Computed values

| Crystal | Symmetry | Case | Theory | Remark | Result | expt. |
|---|---|---|---|---|---|---|
| AuAg2RbS2 | C2/m, monoclinic | +1.6% biaxial (010) strain at constant perpendicular cell length | DFT (PBEsol) | - | computed minimum direct energy gap 1.933 eV | - |
| KAgO2 | Pmmm | - | hybrid DFT (HSE06) | - | minimum optical phonon frequency ω_min at the Γ point (imaginary modes negative) 80.91 cm⁻¹ | - |
| wurtzite CdSe | P63mc | -2.25% uniaxial strain along [11-20], other dimensions held | mBJ | - | computed energy band gap 1.94 eV | unstrained CdSe (P63mc): band gap = 1.74 eV (300 K) |
| Sn2CaSe3 | Immm, orthorhombic | - | DFT-LDA | without LO-TO splitting | ω_max(Γ) 198 cm⁻¹ | - |
| SnHgCuNaSe4 | I-4, tetragonal | (110) biaxial strain, ε = -2.4% | SCAN0 | - | computed minimum direct energy gap 1.522 eV | - |
| In2Ga4NP4As | P1 | -1% biaxial strain in the (100) plane | PET-OMAD-S+D3(BJ) (machine-learned potential) | - | minimum optical phonon frequency ω_min at the Γ point (imaginary modes negative) 52.07 cm⁻¹ | - |
| KRb4H5 | R-3m, rhombohedral | fixed Cs4KH5 cell | hybrid DFT (HSE06) | - | computed minimum direct energy gap 3.949 eV | - |
| ZnLi2Cl2Br2 | Cmmm, orthorhombic | - | DFT (PBEsol) | without LO-TO splitting | ω_max(Γ) 333 cm⁻¹ | - |
| Ni4SnSiO8 | F-43m | at 8 GPa | rigid-ion Morse (force field) | without LO-TO splitting | ω_max(Γ) 973 cm⁻¹ | - |
| SnCu2BeSe2S2 | C2, monoclinic | - | DFT (PBEsol) | - | ΔHf -0.46 eV/atom | - |
| Ni2Mn2Ba2Sb3As | C2, monoclinic | - | DFT (PBEsol) | - | D(E) averaged from about 0.4 eV below to about 0.4 eV above EF 0.663 states/eV per atom; spin polarization around the Fermi energy -1.49 %; G_VRH 23.05 GPa; VRH-averaged elastic modulus E 60.36 GPa; maximum zone-centre phonon frequency ω_max of the modelled cell 267.2 cm⁻¹; largest atomic spin magnetic moment 3.129 Bohr magnetons | - |
| BiS2 | P21, monoclinic | - | r2SCAN+D3(BJ) | - | crystal density 6.312 g/cm3; average nearest-neighbour interatomic distance 2.419 angstrom; a 4.028 angstrom; unit cell dimension b 10.15 angstrom; unit cell dimension c 7.311 angstrom; β (conventional cell) 106.0 ° | - |
| Al5AgCu4 | P4/mmm, tetragonal | - | DFT (r2SCAN) | - | atomic volume 13.7 Å³/atom | - |
| Ta6O | C2/m, monoclinic | at 10 gigapascals | DFT (r2SCAN) | - | a 4.816 angstrom; unit cell dimension b 9.501 angstrom; unit cell dimension c 4.809 angstrom; crystal density 16.72 g/cm3; average nearest-neighbour interatomic distance 2.146 angstrom; shortest O nearest-neighbour distance 2.037 angstrom | - |
| Al2ZnSe2S2 | P2, monoclinic | - | MN15-L | - | electron band mass 0.49 mₑ | - |
| AgInGeS4 | I-4 | - | DFT (PBEsol) | - | bulk modulus B 33 GPa | - |